We ran DFT-r2SCAN on monoclinic Sr2Ag(BO3)2 (space group C2/m) (at 300 K) and found that its lattice thermal conductivity κ_L in the a direction is 1.3 W m⁻¹ K⁻¹, its κ_ph ∥ b is 3.1 W m⁻¹ K⁻¹ and its lattice thermal conductivity along [001] is 3.0 W m⁻¹ K⁻¹.